DFT results

Within r²SCAN+rVV10, the reaction O-Mn(EtCp)* + H2O + H2O → O-Mn(OH)* + EtCpH + H2O (co-reactant's ligand exchange; following O-H* + Mn(EtCp)2 → O-Mn(EtCp)* + EtCpH; the grafted Mn is bonded to one O and one OH of the surface) on SiO2(101) surface (α-cristobalite) bearing 4.9 OH/nm² as single silanols (cell cross-section 1.63 nm² parallel to the surface) is found to have a R(H-O) in the transition-state geometry, new bond of 1.01 angstrom, a R(H-C) in the transition-state geometry, new bond of 1.43 angstrom, a R(Mn-O) in the transition-state geometry, new bond of 2.02 angstrom, a TS bond length of the shorter of the two O–H bonds that are cleaved of 1.23 angstrom, a TS bond length of the longer of the two O–H bonds that are cleaved of 1.64 angstrom and a TS bond length r(Mn–C), shortest of 5 bonds broken in the reaction of 2.33 angstrom. The reaction N-H* + Zr(OMe)4 → N-Zr(OMe)3* + MeOH (first ligand exchange) on β-Si3N4(0001) with 6.0 NH2 and 6.0 NH per nm² (1.50 nm² cell) was studied in r²SCAN+rVV10, where its saddle-point distance R(H···O) of the bond formed in the reaction equals 1.15 angstrom, its saddle-point distance R(Zr···N) of the bond formed in the reaction equals 2.22 angstrom, its TS bond length of the scissile N-H bond equals 1.38 angstrom, its TS bond length of the scissile Zr-O bond equals 2.30 angstrom and its lower limit of the transition-state imaginary vibrational frequency equals 700 cm^-1.